Calculated properties

amorphous InGaZnO4, Ga atom (bonded to 4 O; 3.72 Å from the defect) at an O vacancy holding two H (charge +2; as one H on metal and a hydroxyl; the missing O was bonded to 2 In and 1 Ga; nearest metals Ga at 1.8 Å, In at 2.1 Å, In at 3.0 Å, Ga at 3.7 Å and Ga at 3.7 Å) by r2SCAN (remark: not checked against measurements; a learned potential made the glass; without the cell's charged background, about 0.2 eV higher per unit of positive charge; with the core hole its sign may differ) → Ga 1s BE shift (initial state only) vs. mean Ga BE of the defect-free film -0.44 eV, initial-state ΔBE(Ga 1s) vs. the same atom without the defect 0.01 eV